Within PBEsol, wurtzite CdSe in P63mc is found to have a unit-cell edge length a of 4.307 Å and a lattice parameter c of 7.030 Å. In experiments on it, a = 4.3, c = 7.02 Å (hexagonal, single crystal).